Calculated properties

crystal & space group & case & theory & remark & result \\
\hline
alpha-Al$_2$O$_3$ & R$\bar{3}$c & selenium atom occupying an oxygen lattice site (Se$_{\mathrm{O}}$), charge +4, Se relaxed off the site, like an interstitial beside a vacancy, no free-carrier scattering, 1e20 defects/cm³, 300 K, relaxation-time approximation & PBEsol (partly with r2SCAN force constants) + T-matrix and Boltzmann transport & the same calculation in r2SCAN missed its lab check on dopants that give free carriers; the defect's scattering is probably a little low & ν at 50% cumulative κ$_L$ 3.5 THz; MFP below which phonons contribute 50% of the lattice thermal conductivity 48 nm \\
SiGe (space group F-43m) doped with Mg to 1.5×10²¹ cm⁻³ (6.25% substitution of Ge) & - & ordered alloy, periodic array of neutral dopants, at the undoped r2SCAN lattice, no spin-orbit coupling & r2SCAN meta-GGA & not checked against measurements & E$_{VBM}$ − E$_F$ of the pure host at equal hole concentration with a homogeneous compensating background charge 0.668 eV \\
reaction Al(CH3CH(CH2)CH3)2(iPr-amd)* → Al(CH3CH(CH2)CH3)(iPr-amd)* + CH3CH(CH2)CH3* on Al/Cu-terminated η2-CuAl(001) (axes b < c < a) & - & iPr-amd: N,N'-diisopropylacetamidinate & rev-vdW-DF2 & this method missed its lab check & E$_a$ from the adsorbed reactant 0.24 eV; transition-state level on the energy profile, with the gas-phase reactant as zero -1.12 eV \\
gas-phase ion-pair formation e⁻ + CrO2Et2 → CrO2Et⁻ (rearranged) + C2H5⁺ + e⁻ & - & - & CCSD(T)//ωB97X-D3(BJ) & not checked against measurements; some of this molecule's thresholds have a large triples correction & thermochemical reaction threshold ΔE(0 K) 8.09 eV \\